Computed values

Formula & Space group & Theory & Remark & Highest optical phonon frequency at Γ [1/cm] \\
\hline
rhombohedral W$_{2}$Co$_{3}$Ni$_{3}$ & R32, rhombohedral & EAM (force field) & without LO-TO splitting & 340 \\
hexagonal Y$_{3}$IrPd$_{2}$Al$_{3}$ & P$\bar{6}$2m, hexagonal & PBEsol & without LO-TO splitting & 324 \\
rhombohedral Cs$_{2}$SnHgBr$_{6}$ & R$\bar{3}$, rhombohedral & PBEsol & without LO-TO splitting & 131 \\
VHf2NbC4 & C2/m & MACE-MPA-0 (machine-learned potential) & without LO-TO splitting & 690 \\
tetragonal TaRhCoZn & I$\bar{4}$m2, tetragonal & PBEsol & without LO-TO splitting & 228 \\
tetragonal ScZr$_{2}$Ni$_{2}$ & P4/mbm, tetragonal & PBEsol & without LO-TO splitting & 222 \\
CsKCd2Sb2 & P-3m1 & PET-MAD-S 1.6 (machine-learned potential) & without LO-TO splitting & 162 \\
trigonal MgYAu$_{2}$Zn$_{2}$ & P$\bar{3}$m1, trigonal & PET-MAD-S 1.6 (machine-learned potential) & without LO-TO splitting & 236 \\
tetragonal Ta$_{2}$AuAl & I4/mmm, tetragonal & PET-MAD-S 1.6 (machine-learned potential) & without LO-TO splitting & 304 \\
monoclinic Pd$_{3}$Au$_{4}$Cu & C2/m, monoclinic & PET-MAD-S 1.6 (machine-learned potential) & without LO-TO splitting & 182 \\
LaRhPdGa2 & P4/nmm & PBEsol & without LO-TO splitting & 246 \\
rhombohedral Na$_{2}$TiTeO$_{6}$ & R$\bar{3}$, rhombohedral & PBEsol & without LO-TO splitting & 831 \\